DFT results

mBEEF predicts that Ti₂CoNiSi₂ [No. 26] (remark: doubtful: the average over energy may be far from the value at the Fermi level itself, and can even change the other way) has a DOS within ~0.4 eV of E_F of 0.673 states/eV per atom. DFT-HSE06 predicts that a neutral Cu-on-Sr antisite (site 2 of 2) in Sr2CuO2ClI [I4mm] (35-atom cell) has a DOS within ~0.4 eV of E_F of 0.138 states/eV per atom. DFT-r2SCAN gives LaIr₄B₄ [No. 86] a DOS within ~0.4 eV of E_F of 0.303 states/eV per atom. r2SCAN+rVV10 predicts that NbMoS₂Se₂ [No. 156] has a DOS within ~0.4 eV of E_F of 0.383 states/eV per atom. DFT-PBEsol predicts that a neutral Au vacancy (next to 2 Au, 6 Ni and 4 Sn) in Ni₃Au₂CuSn₂ [No. 6] (supercell of 32 atoms) has a DOS within ~0.4 eV of E_F of 0.593 states/eV per atom. SG4 gives BaPt2Cu3 [P6/mmm] a DOS within ~0.4 eV of E_F of 0.426 states/eV per atom. r2SCAN+D3(BJ) gives Mo at the Al position in PdAl₂ [No. 225] (on 1 of 32 sublattice sites) a DOS within ~0.4 eV of E_F of 0.380 states/eV per atom. DFT-PBEsol gives Pb substituting for In in CaYAgIn [F-43m] (1 in 8) a DOS within ~0.4 eV of E_F of 0.527 states/eV per atom. r2SCAN+SOC predicts that a neutral C interstitial in Ba₃Pt₇Sn₂ [No. 12] (supercell of 36 atoms) has a DOS within ~0.4 eV of E_F of 0.379 states/eV per atom. DFT-r2SCAN gives Fe at the Pt position in MoPtPdNi [No. 99] (on 1 of 8 sublattice sites) a DOS within ~0.4 eV of E_F of 0.837 states/eV per atom, a spin polarisation in the vicinity of the Fermi level of -4.92 %, a total spin moment per cell of 3.791 μ_B and a max. atomic spin moment m_s of 3.226 μ_B. DFT-r2SCAN gives Sc2InC [R-3m] a DOS within ~0.4 eV of E_F of 0.443 states/eV per atom. r2SCAN+D3(BJ) gives a neutral Ca vacancy in Ca2Zn4GeSi3 [P-4m2] (30-atom cell) a DOS within ~0.4 eV of E_F of 0.212 states/eV per atom.